{"formula": "non-crystalline InGaZnO₄", "case": "O atom (bonded to 1 In, 1 Ga and 2 Zn; to 1 In, 1 Ga and 1 Zn without the defect; 3.58 Å from the defect) at interstitial H (charge +1; as a hydroxyl; nearest metals Zn at 2.5 Å, Zn at 2.5 Å, In at 2.6 Å, In at 2.8 Å and In at 3.1 Å)", "xc": "DFT-r2SCAN", "remark": "not checked against measurements; a learned potential made the glass; includes a lasting rearrangement of the glass; without the cell's charged background, about 0.2 eV higher per unit of positive charge; with the core hole its sign may differ", "initial-state O 1s binding-energy shift (relative to its element's mean in the defect-free film) [eV]": 0.87, "initial-state O 1s binding-energy shift (relative to the same atom without the defect) [eV]": 0.60}